Calculated properties

crystal, space group, functional, nonpolar reference energy per atom above the polar state [meV per atom]
laffittite (AgHgAsS3), -, r2SCAN meta-GGA, 131
21R-silicon carbide, -, r2SCAN meta-GGA, 697
CuScSb2S5, No. 36, r2SCAN+rVV10, 154
Ag2SiTe3, No. 36, r2SCAN+rVV10, 162
SbO2F, No. 9, r2SCAN meta-GGA, 275
AgCu2PS4, Pmn21, r2SCAN meta-GGA, 270
AgPtPS2, No. 36, r2SCAN meta-GGA, 289
W3Te4Se2, P3m1, r2SCAN+rVV10, 70.1
W3Se2S4, No. 156, r2SCAN+rVV10, 85.1
Sr2MgSb2, No. 36, r2SCAN+rVV10, 57.6
IrTaO4, I41md, r2SCAN meta-GGA, 603
CdZnTeSe, No. 156, r2SCAN+rVV10, 218